Simulation summary

r2SCAN run on ceria (CeO₂), -3% biaxial strain parallel to (110) finished: total energy per atom referenced to zero strain = 23.28 meV/atom, mean in-plane normal stress in the tension-positive convention = -9.539 GPa
r2SCAN run on Sn₃STe₂ in Cm, No. 8 finished: hole effective mass (harmonic mean over directions) = 0.090 m₀
HSE12s run on Cs₂LiGaCl₆ in Fm3̄m, No. 225, external pressure of 1 GPa finished: average volume per atom = 25.2 Å3/atom
HSE06 run on LaCuSi in P6₃/mmc, No. 194 (remark: without LO-TO splitting) finished: highest Γ-point phonon frequency = 275 cm-1
HSE06 run on BaAu₂SiTe₄ in I222, No. 23 finished: formation energy = -0.63 eV atom⁻¹
HSE06 run on CaZrHf₂O₇ in C2, No. 5, +1% biaxial strain parallel to (001) finished: lowest zone-center optical phonon frequency (negative if imaginary) = 62.70 cm-1
LDA run on Ag₃In in P6̄m2, No. 187 (remark: doubtful) finished: average electron speed at the Fermi level = 11.31 10⁵ m/s
r2SCAN run on Pb₃WO₆ in C2/m, No. 12 finished: hole effective mass (harmonic mean over directions) = 0.568 m₀, highest phonon frequency at q = 0 for the cell used in the calculation = 781.8 cm-1
r2SCAN run on Mg₂HfO₄ in C2/m, No. 12 finished: average volume per atom = 12.8 Å3/atom
PBEsol run on Ta3W2 in R-3m finished: average volume per atom = 16.8 Å3/atom
r²SCAN+D3(BJ) run on In3AlTe6 in Cm finished: formation energy = -0.40 eV atom⁻¹
HSE06 run on Ti₂FeH₂ in I4/mmm, No. 139 finished: average volume per atom = 9.2 Å3/atom